Simulation summary

With DFT-PBE, we obtain for HfMoN₂ (No. 164) a cell volume per atom of 11.0 Å3/atom.
With PET-OMAD-S (machine-learned potential), we obtain for Pt₃Ru₅ (No. 25) (uniaxially strained by -2% along [100]) a cell volume per atom of 13.8 Å3/atom.